Computed values

dissociation of adsorbed BH₃ into adsorbed BH₂ and H on F-precovered Rh(111) (11.9 F atoms per nm²), slab cell with a surface area of 1.01 nm² by RPBE//rev-vdW-DF2 → activation barrier from the adsorbed reactant 0.36 eV, reverse activation barrier from the separately adsorbed products 0.10 eV, energy of the transition state less that on the clean surface, both relative to the gas 2.27 eV
theta-alumina, complex of Hf substituting for Al and Mg substituting for Al, lowest-energy structure taken separately for each charge by DD-r2SCAN (remark: not checked against measurements) → lowest principal value of the elastic dipole (positive if it expands the crystal) (charge 0) 18.9 eV, middle principal value of the elastic dipole (positive if it expands the crystal) (charge 0) 22.2 eV, highest principal value of the elastic dipole (positive if it expands the crystal) (charge 0) 23.6 eV
α-cristobalite SiO2(101) with 4.9 single silanols per nm², reaction O-SiH2(NEt2)* + N2H4 → O-SiH2(NHNH2)* + HNEt2 (co-reactant's ligand exchange; following O-H* + SiH2(NEt2)2 → O-SiH2(NEt2)* + HNEt2; the grafted Si is bonded to one O of the surface), 1.63 nm² cell by r2SCAN+rVV10 → length of the new Si-N bond in the product 1.75 Å, length of the new H-O bond in the product 0.98 Å
dissociation step [Ag(C₂H₇NO)(H₂O)]⁺ = [Ag(C₂H₇NO)(OH)] + H⁺ (aqueous), ligand, in any protonation state: ethanolamine by PBE0-D3(BJ)/SMD//B3LYP-D4 with 12 explicit outer waters (remark: the same calculation in ωB97M-V/SMD missed its lab check; the method's mean absolute error on like measurements is 2.2 log units) → pKa at 25 °C 9.5
aqueous cleavage of the Si-As bond of SiH2(OH)-AsH2 (a cluster model of arsenic-doped silicon) by water (helped by NH3), plus 3 explicit H2O, etchant conc. 1 M, proceeding associatively by ωB97M-V/C-PCM//B3LYP-D4 (remark: this method missed its lab check) → Gibbs energy of the reactant complex relative to the separated reactants (25 °C) 19.4 kJ/mol, Gibbs energy of the first transition state relative to the separated reactants (Si-O forms and H transfer, 25 °C) 54.1 kJ/mol, Gibbs energy of the first intermediate relative to the separated reactants (adduct, 25 °C) 28.2 kJ/mol, Gibbs energy of the second transition state relative to the separated reactants (Si-As breaks, 25 °C) 28.8 kJ/mol, Gibbs energy of the second intermediate relative to the separated reactants (with the bond broken and a new group on the center, 25 °C) -1.9 kJ/mol, Gibbs energy of the third transition state relative to the separated reactants (H transfer, 25 °C) 17.1 kJ/mol
the reaction Ir(CH2CHCH2)* → Ir(CH2CHCH)* + H* on Si-terminated IrSi(011) (axes b < a < c) precovered with 15.3 Si per nm², 1.57 nm² cell by RPBE//rev-vdW-DF2 (remark: the surface itself rearranges; the layer is metastable; it binds differently on the clean surface) → energy of the transition state less that on the clean surface, both relative to the gas -1.00 eV
single Ni adatom at a close-packed step on vicinal Ir(100) by RPBE (remark: functionals disagree on its spin) → energy at the step's foot relative to the terrace -0.243 eV
a-InGaZnO (In:Ga:Zn = 1:1:4), Zn atom (bonded to 4 O at 1.91 to 2.05 Å), quenched sample no. 5, free of defects by r²SCAN (remark: such values missed their lab check; a learned potential made the glass) → quadrupole coupling C_Q of ⁶⁷Zn -16.7 MHz, field-gradient asymmetry η 0.30